{"compound": "shorted metal-ferroelectric-metal structure of Pca2_1 HfO2(001) with Mo(110) as top and bottom electrodes", "system": "8 cation planes thick, bcc Mo strained to fit the film, abrupt single-domain model, polarization counted from cubic fluorite, with 1 O added for each outermost cation at its top interface, polarized away from the top interface", "method": "r2SCAN+rVV10", "remark": "not checked against measurements", "out-of-plane electric field in the film (negative when opposite to the polarization) [MV/cm]": -0.1}